First-principles data

rhombohedral dibismuth triselenide, point defect F_i; r2SCAN+rVV10; Bader charge on F for defect charge state q = +1 -0.78 e; Bader charge on F for defect charge state q = -1 -0.79 e